Q: What does r2SCAN-D4//ωB97X-D3(BJ) give for the gas-phase dissociative ionization e⁻ + SiMe(NH2)2 → SiMe(NH2) + NH2⁺ + 2 e⁻ (remark: not checked against measurements)?
A: The E<sub>th</sub> (thermochemical, 0 K) is 13.99 eV.

Q: What does PBEsol ΔSCF on r2SCAN geometries give for the F-Hf pair (F<sub>i</sub>–Hf<sub>Si</sub>) in alpha-quartz SiO<sub>2</sub> [P3<sub>2</sub>21] (charge -1, atom: O with 1 Si at 1.58 Å and 1 Hf at 1.97 Å, 2.0 Å from the defect) (remark: such values missed their lab check)?
A: The O 1s binding energy shift with respect to the pristine bulk is -2.46 eV.

Q: What does HSE06 give for Ga-site K in gallium nitride GaN (overall spin moment 1 μB when the defect charge is +1, 2 μB when it is 0) (remark: the spin is unsure; may be a broken-symmetry spin state; the carrier changes its orbital on the way; such barriers missed their lab check, and real ones can be far lower)?
A: The Marcus barrier for hole capture in charge state 0 is 0.01 eV.

Task: estimate the PBEsol ΔSCF on r2SCAN+rVV10 geometries result for a surface Ru atom (bonded to 9 Ru, and to C and Ru of the adsorbate; level with the adsorbate-free surface's top heavy atom) beside reacted Ru(EtCp)2 (split into C14H16Ru (on Ru) and 2 × H (on Ru)) on pristine Ru(0001) (0.99 nm⁻² coverage) (remark: its lab check passed, but had no case like this; other products may be lower).
Answer: Ru 3d5/2 core-level binding energy (CLBE, Fermi-level reference, aligned to one measured peak) 279.72 eV and Ru 3d5/2 chemical shift referenced to the substrate's own Ru 3d5/2 line -0.27 eV